Simulation summary

According to r²SCAN on r²SCAN+rVV10 geometries, a free-standing (100) slab of antipolar orthorhombic (Pbca) ZrO₂ with 6 cation layers (Miller indices referred to a 10.1 × 5.3 × 5.1 Å cell, 1 HCl adsorbed per 27 Å² surface cell on each side) (remark: not checked against measurements; sensitive to the arrangement of H) has an unsigned vacuum potential jump ΔV_vac between opposite faces of 0.00 eV.